First-principles data

## a-SiO2 slab with 4.1 surface OH per nm², H2 adsorbed on a full inhibitor layer of (dimethylamino)dimethyl(octyl)silane (bound by SiMe2(nOct)(NMe2) + H* → SiC10H23* + C2H7N; 2.8 per nm²), 1.45 nm² surface unit cell
ωB97M-V//r2SCAN+rVV10 results
remark: r2SCAN+rVV10 missed its lab check on layers' densities and losses; one patch of a glass that a learned potential made; the reference surface relaxed to a lower form; the slab has a lower form
energy change on adsorption of the intact molecule (negative if bound): -0.11 eV

## bare Cu(111) surface, Si(NCO)4 adsorbed, 0.88 nm² surface unit cell
rev-vdW-DF2//r2SCAN+rVV10 results
remark: this method missed its lab check on desorption
energy change on adsorption of the intact molecule (negative if bound): -0.54 eV

## bare TiN(100) slab, reaction [C2H5S]* + Ru(tmm)(CO)3 → [C2H5S]Ru(tmm)(CO)2* + CO (Ru(tmm)(CO)3 = tricarbonyl(trimethylenemethane)ruthenium) at a full inhibitor layer of diethyl sulfide (bound by Et2S → C2H5S* + C2H5*; 2.2 per nm²), 1.78 nm² surface unit cell, gas-phase pressure of 10 Pa
transition-state theory on optB88-vdW//r2SCAN+rVV10 results
remark: not checked against measurements; a higher saddle may lie on the way; an unconfirmed saddle; other bonds change too; the separated products may be too high; with estimated vibrations
lg(r_net / s⁻¹) per site, competing pathways excluded, T = 150 °C: -10.3
lg(r_net / s⁻¹) per site, competing pathways excluded, T = 250 °C: -8.8
lg(r_net / s⁻¹) per site, competing pathways excluded, T = 350 °C: -7.7

## a-HfO2 slab with 6.7 surface OH per nm², (cyclopentadienyl)indium adsorbed on a full inhibitor layer of (dimethylamino)trimethylsilane (bound by SiMe3(NMe2) + H* → SiC3H9* + C2H7N; 2.5 per nm²), 1.19 nm² surface unit cell, gas-phase pressure of 10 Pa
transition-state theory on rev-vdW-DF2//r2SCAN+rVV10 results
remark: not checked against measurements; one patch of a glass that a learned potential made; with estimated vibrations
log10 of the equilibrium fractional coverage of the molecular (non-dissociated) precursor state at 250 °C, ignoring its reactions: -7.8

## bare Ru(0001) surface, reaction HfCp2Me2 → C12H15Hf* + H* (by C-H scission; HfCp2Me2 = bis(cyclopentadienyl)dimethylhafnium) at a full inhibitor layer of 3-hexyne (bound by hexyne → C6H9* + ½ H2; 3.2 per nm²), less one molecule per cell,, 1.57 nm² surface unit cell
rev-vdW-DF2//r2SCAN+rVV10 results
remark: not checked against measurements
energy of the transition state with respect to the separated reactants: 1.40 eV
activation barrier from the adsorbed state: 1.91 eV
shift of the transition-state energy by the inhibitor, inhibited less uninhibited surface, each at its best site: 2.43 eV
reaction energy to the adsorbed products, relative to the separated reactants: 0.92 eV

## bare W(110) surface, reaction [C4H9S]* + Si2Cl6 → Cl* + [C4H9S]Si(SiCl3)Cl2 at a full inhibitor layer of butanethiol (bound by BuSH → C4H9S* + ½ H2; 6.1 per nm²), less one molecule per cell,, 1.48 nm² surface unit cell, gas-phase pressure of 10 Pa
transition-state theory on rev-vdW-DF2//r2SCAN+rVV10 results
remark: not checked against measurements; from a constrained structure, not a true saddle; the reference layer relaxed to a lower form; the top may be a constrained point on the way into the layer; with estimated vibrations
Ea(from adsorbed state, 400 °C) in the Arrhenius rate law: 1.95 eV
log10[k(400 °C)/s⁻¹] for the adsorbed precursor state reacting: -2.4
log10 of the fraction of impinging molecules that react at 400 °C: -16.9